crystal; symmetry; theory; remark; result
C6H12F6O8S4Sr; C2/c; r²SCAN+rVV10; -; "electrons per atom (filled shells, S 3p) 2.0; band centre from the valence band top (filled shells, S 3p) -4.75 eV; electrons per atom (filled shells, F 2p) 5.1; band centre from the valence band top (filled shells, F 2p) -5.94 eV"
GdDySe2I2; Pmm2; HSE06; 4f levels left out; "computed least direct gap 3.05 eV; computed band gap with spin-orbit coupling 2.72 eV"
LaYCu2Ga2; P-3m1; r2SCAN; -; "nearest neighbours (Cu–Ga) 2.53 Å; nearest neighbours (Y–Cu) 2.97 Å; nearest neighbours (La–Ga) 3.29 Å"
Ca4Rh3; C2/c; r2SCAN; -; bulk modulus 46 GPa
orthorhombic PdS5Ta2; Cmcm, #63; r²SCAN+rVV10; -; "reflectance (450 nm) 36 %; reflectance (550 nm) 31 %; reflectance (633 nm) 33 %; reflectance (650 nm) 33 %"
monoclinic S5Ta; P2_1/m, #11; r²SCAN+rVV10; -; resistivity times mean free path along worst axis 312 ×10⁻¹⁶ Ω m²
hexagonal Au5Sb; P-62m, #189; r2SCAN; -; "electrons per atom (filled shells, Au 5d) 9.7; band centre from the Fermi level (filled shells, Au 5d) -4.36 eV; electrons per atom (filled shells, Sb 5s) 1.9; band centre from the Fermi level (filled shells, Sb 5s) -9.32 eV; electrons per atom (filled shells, Sb 5p) 3.4; band centre from the Fermi level (filled shells, Sb 5p) -4.30 eV"
monoclinic Cr2O9Sr3Ti; C2, #5; r²SCAN+U shifted to the HSE06 gap; -; "computed onset above band gap 0.26 eV; onset of direct absorption at 10 per μm 2.57 eV; direct absorption at 589 nm 0.00 per μm; efficiency of an ideal solar cell 0.5 μm thick by direct absorption 12.0 %"